silicon (Si), point defect Zr(i), charge +1, spin 3/2, about Td symmetry, nucleus: Si with 4 Si at 2.35 to 2.36 Å, 6.1 Å from the atom with the most spin, mean of 24 alike by DD-PBE0 on HSE06 geometries (remark: the isotropic part lacks core polarization) -> isotropic part of the ²⁹Si hyperfine tensor -2.42 MHz, anisotropic ²⁹Si hyperfine constant b (A∥ = a + 2b) -0.29 MHz